Calculated properties

r²SCAN molecular dynamics gives the recoil ejection of Ru from the surface of Ru(0001), with a full layer of H in fcc hollows (kick along the outward normal to the Ru atom, which has 9 Ru-Ru and 3 Ru-H bonds to the surface and lies 1.04 Å below the highest atom, 1.01 nm² cell at 0 K, one trajectory after a recoil of 8.639 eV) a net potential-energy increase ΔE_p after 139.39 fs of 7.68 eV and a net potential-energy increase ΔE_p after 185.59 fs of 7.74 eV.
r²SCAN molecular dynamics gives one impact of a neutral 25 eV Ar atom on α-cristobalite SiO2(101) with 4.9 Si-H per nm² (incident along the normal, aimed at a point 0.1 Å from the highest Si atom, on a line that passes 0.68 Å from H 1.3 Å above the top and 0.10 Å from Si at the top, slab at 0 K, depths below the host's highest atom, negative above it) (remark: the total energy wasn't well conserved; one trajectory, not a mean) a net potential-energy increase ΔE_p after 1.2 fs of 0.00 eV, a net potential-energy increase ΔE_p after 7.1 fs of 0.15 eV, a net potential-energy increase ΔE_p after 13 fs of 1.09 eV, a net potential-energy increase ΔE_p after 19.7 fs of 3.04 eV, a net potential-energy increase ΔE_p after 26.2 fs of 8.12 eV and a net potential-energy increase ΔE_p after 31.6 fs of 13.55 eV.
r²SCAN molecular dynamics predicts that one impact of a neutral 50 eV Ar atom on clean TiN(100) (incident at 55° from the normal, on a line that passes 1.00 Å from N at the top and 0.68 Å from Ti 0.2 Å below the top, slab at 0 K, depths below the host's highest atom, negative above it) (remark: one trajectory, not a mean) has a net potential-energy increase ΔE_p after 135 fs of 9.42 eV and a net potential-energy increase ΔE_p after 344.4 fs of 6.10 eV.
r²SCAN molecular dynamics gives one impact of a neutral 25 eV Xe atom on WSe₂ in the monolayer limit (normal-incidence trajectory aimed 0.1 Å off the highest W, 1.84 Å from one top-layer Se and 1.87 Å from another, slab at 0 K, depths from the highest host atom, positive downward) (remark: one trajectory, not a mean) a net potential-energy increase ΔE_p after 77.9 fs of 17.42 eV, a net potential-energy increase ΔE_p after 119.1 fs of 17.61 eV, a net potential-energy increase ΔE_p after 161.1 fs of 18.89 eV, a net potential-energy increase ΔE_p after 196.7 fs of 10.74 eV, a net potential-energy increase ΔE_p after 250.8 fs of 9.48 eV and a net potential-energy increase ΔE_p after 276.9 fs of 9.30 eV.
r²SCAN molecular dynamics predicts that the recoil ejection of HfCl from the surface of amorphous HfO2 with 6.7 OH per nm², then modified (added HCl: 0.8 per nm²) (HfCl with 6 Hf-O bonds to the surface given 20.41 eV of translational energy straight out along the normal, its Hf starting 3.26 Å under the highest atom, single run in a 1.19 nm² cell at 0 K) (remark: may be off, as the trajectory didn't conserve energy well; a learned potential made the glass) has a net potential-energy increase ΔE_p after 328.33 fs of 15.67 eV.
r²SCAN molecular dynamics gives the recoil ejection of N from the surface of bare tetragonal W2N(001), of the β-Mo2N type (kick along the outward normal to the N atom, which has 5 N-W bonds to the surface and is outermost, 1.46 nm² cell at 0 K, one trajectory after a recoil of 8.519 eV) a net potential-energy increase ΔE_p after 5.07 fs of 0.96 eV, a net potential-energy increase ΔE_p after 10.66 fs of 2.92 eV, a net potential-energy increase ΔE_p after 16.23 fs of 4.91 eV, a net potential-energy increase ΔE_p after 25.42 fs of 6.85 eV, a net potential-energy increase ΔE_p after 39.46 fs of 7.71 eV and a net potential-energy increase ΔE_p after 59.11 fs of 7.93 eV.
r²SCAN molecular dynamics predicts that the recoil ejection of H from the surface of copper (111) (clean starting surface, added hydrogen coverage 27.3 nm⁻²) (individual trajectory of hydrogen recoiling perpendicularly outward from the very top of the slab, initial kinetic energy 2.684 eV, 3 H–Cu bonds to the surface, 0 K, 0.66 nm² cell) (remark: may be off, as the trajectory didn't conserve energy well) has a net potential-energy increase ΔE_p after 2.45 fs of 0.54 eV, a net potential-energy increase ΔE_p after 5.42 fs of 1.53 eV, a net potential-energy increase ΔE_p after 9.63 fs of 2.08 eV, a net potential-energy increase ΔE_p after 15.15 fs of 2.24 eV and a net potential-energy increase ΔE_p after 21.57 fs of 2.38 eV.
r²SCAN molecular dynamics predicts that the recoil ejection of AlF from the surface of reconstructed amorphous Al₂O₃ with OH, then OH replaced by F at 5.4 per nm² (E_kick = 21.57 eV away from the surface along its normal, on AlF as a whole incl. bridging ligands, single run, 3 Al-O and 1 F-Al anchoring bonds, Al 2.24 Å below the topmost atom, 1.11 nm² cell, 0 K) (remark: a learned potential made the glass) has a net potential-energy increase ΔE_p after 52.05 fs of 12.35 eV and a net potential-energy increase ΔE_p after 75.19 fs of 13.92 eV.
r²SCAN molecular dynamics predicts that the recoil ejection of SiH3 from the surface of Si(110):H (one H per top Si atom) plus 9.6 nm⁻² of extra H (COM kick to SiH₃ along the outward normal, E_recoil = 8.292 eV, 1 Si-Si bond to slab, group's Si at depth 2.44 Å from topmost atom, A_cell = 1.25 nm², T = 0 K, one run) has a net potential-energy increase ΔE_p after 118.01 fs of 3.22 eV and a net potential-energy increase ΔE_p after 131.8 fs of 3.36 eV.
r²SCAN molecular dynamics predicts that the recoil ejection of Cl from the surface of initially bare Al(110), then modified (added Cl: 6.7 per nm²) (kick along the outward normal to the Cl atom, which has 1 Cl-Al bond to the surface and is outermost, 0.90 nm² cell at 0 K, one trajectory after a recoil of 4.793 eV) has a net potential-energy increase ΔE_p after 10.3 fs of 0.73 eV, a net potential-energy increase ΔE_p after 22.6 fs of 1.65 eV, a net potential-energy increase ΔE_p after 37.05 fs of 2.38 eV, a net potential-energy increase ΔE_p after 51.19 fs of 2.91 eV, a net potential-energy increase ΔE_p after 71.23 fs of 3.46 eV and a net potential-energy increase ΔE_p after 94.31 fs of 3.85 eV.
r²SCAN molecular dynamics gives one impact of a neutral 50 eV Ar atom on bare W(110) surface (impact at 55° to the surface normal on a slab at 0 K, incoming line at perpendicular distances of 1.26 and 1.01 Å from two uppermost W atoms, depth positive below the highest host atom and negative above) (remark: one trajectory, not a mean) a net potential-energy increase ΔE_p after 0.8 fs of -0.03 eV, a net potential-energy increase ΔE_p after 5 fs of -0.02 eV, a net potential-energy increase ΔE_p after 9.2 fs of 0.01 eV, a net potential-energy increase ΔE_p after 13.4 fs of 0.10 eV, a net potential-energy increase ΔE_p after 17.6 fs of 0.46 eV and a net potential-energy increase ΔE_p after 21.8 fs of 1.23 eV.
r²SCAN molecular dynamics gives the recoil ejection of Mo from the surface of molybdenum (110) (clean starting surface, added nitrogen coverage 3.6 nm⁻²) (0 K, 0.84 nm² cell, one trajectory: Mo kicked outward along the normal with 11.49 eV, 10 Mo-Mo and 1 Mo-N bonds to the surface, 1.08 Å below the topmost atom) a net potential-energy increase ΔE_p after 100.73 fs of 8.67 eV, a net potential-energy increase ΔE_p after 131.6 fs of 8.99 eV, a net potential-energy increase ΔE_p after 170.08 fs of 9.46 eV and a net potential-energy increase ΔE_p after 226.22 fs of 9.18 eV.